Calculated properties

* monoclinic InAl3Ga2PAs5 [Cm, no. 8]: WC average volume per atom 23.7 Å3/atom
* tetragonal GeS2 (germanium disulphide) [P42/nmc, no. 137], chromium substitutional on germanium, sublattice concentration 1/8: rVV10 (remark: doubtful) substitution energy -0.14 eV
* In3Al5P6Sb2 [Cm], neutral Sb-on-In antisite (site 3 of 3), 48-atom cell: DFT-r2SCAN density of states within about 0.4 eV of the Fermi energy 0.071 states/eV per atom
* rhombohedral yttrium scandium gallium nitride Y2Sc2GaN5 [R3m, no. 160], manganese substitutional on scandium (site 2 of 2), sublattice concentration 1/6: PET-OMat-S (machine-learned potential) substitution energy 4.06 eV